DFT results

Compound	Symmetry	System	observed	Theory	Remark	Result
PdAl2	Fm-3m	-	-	the relaxation of a second structure type (r2SCAN)	-	calculated Kohn–Sham gap of the rutile phase 0.00 eV
Cs2NaSb	Cmcm	-	-	r2SCAN+rVV10	-	K0 12 GPa
NaAlSe2	I4/mcm	-	-	derived from diffusion Monte Carlo on cohesion (with LDA's fixed nodes) and from the RPA on formation and cohesion (on r2SCAN's orbitals)	-	amount by which the random phase approximation underestimates the cohesive energy 0.20 eV per atom
Fe13Ge2	P-1	(010) surface	-	DFT (r2SCAN)	-	vacuum work function 4.26 eV
Cr2Rh3	I4/mmm	-	-	DFT (r2SCAN)	-	calculated energy gap 0.00 eV
Sc3CrC4	Immm	-	-	DFT (r2SCAN)	-	magnetic moment 0.00 μB/atom
ZrTiAs	I4/mmm	-	-	OFR2	-	enthalpy of formation -1.06 eV per atom
LiMgAs	F-43m	-	-	DFT (r2SCAN)	-	magnetic moment 0.00 μB/atom
SiAs4Se8	P-4	(001) surface	-	r2SCAN+rVV10	-	surface energy 0.14 J/m²
GdVO3	Pnma	-	density 7.41 g/cm³ (perovskite, from unit-cell volume)	r2SCAN+U	-	D_calc 7.38 g/cm³; energy above the convex hull of competing phases -71 meV per atom
Ti6PdIn	Pm-3	-	-	the RPA on formation and cohesion (on r2SCAN's orbitals)	from hcp Ti and fcc In	RPA-calculated E_form -0.20 eV per atom
InAsS4	I-4	-	-	DFT (r2SCAN)	-	magnetic moment 0.00 μB/atom
Ca2CrNbO6	P21/c	transition: Néel	-	r2SCAN fit to orders	-	Weiss constant from a fit to ordered spin states -108 K
Mg2SiO4	Cmc21	-	-	diffusion Monte Carlo on cohesion (with LDA's fixed nodes, against r2SCAN)	-	diffusion Monte Carlo correction to the cohesive energy -0.03 eV per atom
Ba2OBr2	Ibam	-	-	DFT (r2SCAN)	-	magnetic moment 0.00 μB/atom
Fe4Pt	I4/mmm	(110) surface	-	DFT (r2SCAN)	-	surface energy 2.21 J/m²